Compound, Space group, Case, Method, Result
tetragonal Sn, No. 129, uniaxial [001] strain of -2%, DFT-PBEsol, "density of states N(E) averaged over approximately E_F ± 0.4 eV 0.569 states/eV per atom; maximum zone-centre phonon frequency ω_max of the modelled cell 127.2 cm-1; strain-induced change in total energy 15.41 meV/atom; uniaxial stress (+ tensile, − compressive) 1.681 GPa"
trigonal Re2 S5 Se3 Sn1 Ta1, No. 156, -, PBE+D3(BJ), density of states N(E) averaged over approximately E_F ± 0.4 eV 0.590 states/eV per atom; spin polarisation near the Fermi level 2.41 %; maximum local spin moment 0.177 Bohr magnetons